Calculations on MgMnTe₂ (P4̄m2, #115) (uniaxially strained by -1.2% along [001]) with r²SCANh yield a highest spin moment of any atom of 4.444 μB.

With r2SCAN, we obtain for Ge₂SnTe₃ (I4/mmm, #139) (remark: doubtful: the gap is so narrow that the bands may be crossed or inverted) a calculated E_g (direct) of 0.134 eV.